First-principles data

| formula | symmetry | case | theory | calculated band gap [eV] |
|---|---|---|---|---|
| HfZrO4 | Pmmn | - | HSE06@PBE | 6.24 |
| monoclinic ReMoS4 | C2/m | 2D sheet, 2-layer | rev-vdW-DF2 | 0.00 |
| α-germanium | - | - | PBE0 | 0.92 |
| hexagonal WZrSi | P-62m | - | DFT-PBEsol | 0.00 |